Calculated properties

compound  symmetry  case  functional  result
Ca₃O₁₆Sc₈Th  Pmn2₁, #31  -  r2SCAN  ρ 4.81 g/cm³; ΔE vs. competing phases 63 meV per atom; cohesive energy 6.82 eV atom⁻¹; density of states at the Fermi level 0.17 per eV per atom
YAlHf2O7  Cmcm  interstitial Cl  r²SCAN, against HSE06's band edges  E_C − E_D 3.77 eV; acceptor level position above E_v 2.51 eV; min(E_T − E_V, E_C − E_T) for the deepest defect level 2.51 eV
B₂F₁₂Hg₃  P6₃, #173  (10-10) facet  HSE06, as a correction to r²SCAN+rVV10  IP_HSE06 9.52 eV; depth of the HSE06 conduction band edge below the vacuum level at the most stable surface 5.78 eV
InAlP2  Pmc21  -  r2SCAN  E_f -0.55 eV atom⁻¹
Co₃Ni₂Pd  C2/m, #12  -  r2SCAN  ρ 9.68 g/cm³; ΔE vs. competing phases 42 meV per atom; cohesive energy 4.58 eV atom⁻¹; density of states at the Fermi level 0.73 per eV per atom
orthorhombic CaO₃Ti  Pnma, #62  point defect Hᵢ  the study of a defect (r²SCAN, against HSE06's band edges)  defect formation energy for a midgap Fermi level, minimized over the allowed atomic chemical potentials 0.21 eV
ordered Sc₀.₅Al₀.₅N  Pna2₁, #33  (100) facet  r²SCAN+rVV10  electron affinity (semilocal DFT) 1.39 eV; depth of the valence band maximum below the vacuum level in semilocal DFT 4.78 eV
Ca₂LiSi₃  Fmmm, #69  (111) facet  r2SCAN  r2SCAN E_ads(NH₃, molecular) -0.91 eV
BaO₄Zn₃  P3₁21, #152  -  the study of doping limits (r²SCAN+rVV10, against HSE06's band edges)  n-type pinning energy below the CBM -0.49 eV
GdLi₂NO₃Si  Cm, #8  -  r2SCAN  E_f -2.50 eV atom⁻¹
KN₂O₂ScZr₂  R-3m, #166  -  r2SCAN  modulus of rigidity (G) 98 GPa; Young's modulus (Y) 243 GPa
Al₆F₂₇RbSi₂  C2, #5  -  HSE06  calculated direct gap E_g^dir 9.42 eV
CaFLuO₄Ti  Pnma, #62  -  HSE06  E_f -3.53 eV atom⁻¹
Bi2ZnO4  Ccce  -  r²SCAN+D4  E_f -1.27 eV atom⁻¹
Zr3O3N2  Cmcm  -  r2SCAN  shallow-donor binding energy in the hydrogenic effective-mass approximation 79.8 meV; donor Bohr radius 4.7 Å; static permittivity ε_s in the screened Coulomb potential of a point charge 18.5
Ca₃O₈P₂  P2₁/c, #14  -  r2SCAN  position of the hole polaron level relative to the valence band edge 2.35 eV; stabilisation energy of the self-trapped hole relative to the delocalised hole 0.95 eV; depth of the small hole polaron state localised on oxygen 2.35 eV